a-InGaO (In:Ga = 3:1), H atom (neighbours In at 1.72 Å (which has 5 O); nearest O at 2.52 and 2.56 Å) at an O vacancy holding one H (charge -1; as H on metal; the missing O was bonded to 3 In and 1 Ga; nearest metals Ga at 1.7 Å, In at 1.9 Å, In at 2.4 Å, In at 2.5 Å and In at 3.6 Å); DFT (r2SCAN) (remark: such values missed their lab check, which had only other elements; a learned potential made the glass; it may ionize in a larger cell; metals trap two of the electrons, and in HSE06 such forms are almost never as stable as charge +1); ²H C_Q: 0.064 MHz; EFG asymmetry parameter η: 0.04
amorphous InGaZnO4, H atom (of a hydroxyl; nearest O at 0.995 and 1.65 Å; its O has In at 2.10 Å (which has 6 O), In at 2.14 Å (5 O)) at interstitial H (charge +1; as a hydroxyl; nearest metals Zn at 2.6 Å, In at 2.6 Å, Ga at 2.6 Å, In at 2.7 Å and Zn at 2.8 Å); LAK on r²SCAN geometries (remark: such values missed their lab check, which had only other elements; a learned potential made the glass; includes a lasting rearrangement of the glass); ²H C_Q: 0.198 MHz; EFG asymmetry parameter η: 0.11
amorphous In-Ga-Zn-O (In:Ga:Zn = 2:3:1), H atom (of a hydroxyl; nearest O at 0.978 and 2.13 Å; its O has In at 2.23 Å (which has 4 O), In at 2.28 Å (6 O), In at 2.40 Å (6 O)) at an O vacancy holding two H (charge +2; as one H on metal and a hydroxyl; the missing O was bonded to 2 In and 1 Ga; nearest metals Ga at 1.8 Å, In at 2.1 Å, In at 2.5 Å, Ga at 2.9 Å and Zn at 3.1 Å); DFT (r2SCAN) (remark: such values missed their lab check, which had only other elements; a learned potential made the glass); ²H C_Q: 0.260 MHz; EFG asymmetry parameter η: 0.04
a-InZnO (In:Zn = 1:2), H atom (neighbours Zn at 1.63 Å (which has 3 O), Zn at 1.72 Å (3 O); nearest O at 2.74 and 2.86 Å) at an O vacancy holding one H (charge +1; as H on metal; the missing O was bonded to 1 In and 3 Zn; nearest metals Zn at 1.9 Å, Zn at 1.9 Å, In at 2.4 Å, Zn at 2.8 Å and In at 3.0 Å); DFT (r2SCAN) (remark: such values missed their lab check, which had only other elements; a learned potential made the glass; includes a lasting rearrangement of the glass; the sign means little, as η is near 1); ²H C_Q: -0.047 MHz; EFG asymmetry parameter η: 0.93
a-GaZnO (Ga:Zn = 1:5), H atom (neighbours Ga at 1.60 Å (which has 3 O), Zn at 1.93 Å (3 O); nearest O at 2.77 and 2.82 Å) at an O vacancy holding one H (charge +1; as H on metal; the missing O was bonded to 1 Ga and 3 Zn; nearest metals Ga at 1.8 Å, Zn at 2.0 Å, Zn at 2.5 Å, Zn at 2.7 Å and Ga at 3.2 Å); LAK on r²SCAN geometries (remark: such values missed their lab check, which had only other elements; a learned potential made the glass); ²H C_Q: 0.071 MHz; EFG asymmetry parameter η: 0.21
amorphous In2O3, H atom (of a hydroxyl; nearest O at 0.975 and 2.05 Å; its O has In at 2.17 Å (which has 4 O), In at 2.19 Å (6 O)) at interstitial H (charge -1; as a hydroxyl; nearest metals In at 2.5 Å, In at 2.6 Å, In at 2.7 Å, In at 2.9 Å and In at 3.0 Å); DFT (r2SCAN) (remark: such values missed their lab check, which had only other elements; a learned potential made the glass; it may ionize in a larger cell; metals trap two of the electrons, and in HSE06 such forms are almost never as stable as charge +1); ²H C_Q: 0.266 MHz; EFG asymmetry parameter η: 0.04
a-InGaO (In:Ga = 1:1), H atom (of a hydroxyl; nearest O at 0.972 and 2.08 Å; its O has In at 2.17 Å (which has 6 O), In at 2.40 Å (5 O), In at 2.47 Å (6 O)) at an O vacancy holding two H (charge +2; as one H on metal and a hydroxyl; the missing O was bonded to 2 In and 1 Ga; nearest metals Ga at 1.8 Å, In at 2.3 Å, In at 2.9 Å, In at 3.7 Å and Ga at 3.7 Å); HSE06 on r²SCAN geometries (remark: such values missed their lab check, which had only other elements; a learned potential made the glass); ²H C_Q: 0.278 MHz; EFG asymmetry parameter η: 0.03
a-GaZnO (Ga:Zn = 2:1), H atom (of a hydroxyl; nearest O at 0.988 and 1.70 Å; its O has Ga at 1.90 Å (which has 3 O), Zn at 1.95 Å (4 O)) at interstitial H (charge -1; as a hydroxyl; nearest metals Ga at 2.3 Å, Zn at 2.5 Å, Ga at 2.7 Å, Zn at 2.8 Å and Ga at 2.9 Å); DFT (r2SCAN) (remark: such values missed their lab check, which had only other elements; a learned potential made the glass; metals trap two of the electrons); ²H C_Q: 0.219 MHz; EFG asymmetry parameter η: 0.09